{"compound": "GaAl4P4As", "space_group": "Cm", "method": "r²SCAN", "ΔH_f [eV atom⁻¹]": -0.68}
{"compound": "Ta₂WS₅Se", "space_group": "Cm, #8", "system": "P replacing S (P_S) (site 3 of 3), substitution level 1/20", "method": "rVV10", "substitution energy E_sub [eV]": 1.99}
{"compound": "Pt2Co2SiGe", "space_group": "P4mm", "method": "TASK", "DOS near E_F (about ±0.4 eV) [states/eV per atom]": 0.602, "spin polarization near the Fermi level [%]": -76.60, "highest spin magnetic moment among all atomic sites [μ_B]": 1.055}
{"compound": "CuIn₄AlSe₈", "space_group": "P4̄2m, #111", "method": "r²SCAN+rVV10", "remark": "doubtful: it includes the strain energy of another functional's geometry", "ΔH_f [eV atom⁻¹]": -0.69}
{"compound": "Hf₃ZrRh₂", "space_group": "P4/mmm, #123", "system": "(110) slab, film thickness 4.6 Å", "method": "GGA-PBEsol", "DOS near E_F (about ±0.2 eV) [states/eV per atom]": 0.891}
{"compound": "Ga₂Al₃Sb₂P₃", "space_group": "Cm, #8", "method": "HSE", "mean atomic volume [Å³ per atom]": 23.5}
{"compound": "LaZnF₅", "space_group": "C2/c, #15", "system": "neutral vacancy on the F sublattice (V_F) (site 1 of 3), pure-element reservoirs, 28-atom supercell", "method": "GGA-PBEsol", "defect formation energy [eV]": 5.75}
{"compound": "In₄GaN₅", "space_group": "I4/m, #87", "method": "PET-MAD-S 1.6 (machine-learned potential)", "mean atomic volume [Å³ per atom]": 12.0}
{"compound": "Cd5STe4", "space_group": "Cm", "method": "TASK", "computed widest gap in the density of states around E_F [eV]": 1.812, "computed gap between the highest occupied and lowest unoccupied levels [eV]": 1.812}
{"compound": "Sr₈SiGe₃O₁₆", "space_group": "P1, #1", "method": "r²SCAN", "computed energy band gap [eV]": 4.56}
{"compound": "CaZnAs", "space_group": "C2/m, #12", "method": "SG4", "remark": "doubtful: it includes the strain energy of another functional's geometry", "ΔH_f [eV atom⁻¹]": -0.71}
{"compound": "Sn₃Sb₂Se₆", "space_group": "P3̄1m, #162", "system": "Al replacing Sn (Al_Sn) (site 2 of 2), substitution level 1/9", "method": "MS-B86bl", "remark": "doubtful", "DOS near E_F (about ±0.4 eV) [states/eV per atom]": 0.248}